| compound | symmetry | system | functional | result |
|---|---|---|---|---|
| CaCo2Si2 | No. 139 | - | r²SCAN | bulk modulus 120 GPa |
| Sc4In2O9 | P-3 | - | r²SCAN | net moment 0.00 μB/atom |
| Mg2SnGeN4 | I-42m | - | HSE | calculated least direct gap 2.56 eV |
| SrFeTi(PO4)3 | No. 161 | - | r2SCAN+U | volume 13.1 Å³/atom |
| trirutile Ta2VO6 | - | - | HSE | largest atomic moment 2.18 μB; magnetisation 0.00 T; lead of parallel spins over the best other order -7 meV per magnetic atom |
| V3Ru4Si | R-3m | (12-38) surface | r²SCAN | surface energy 2.66 J/m2 |
| Y2FeAl3 | R-3m | - | r²SCAN | energy of formation -0.43 eV/atom |
| ZrCl4 | P2/c | (111) surface | r2SCAN+rVV10 | surface energy 0.19 J/m2 |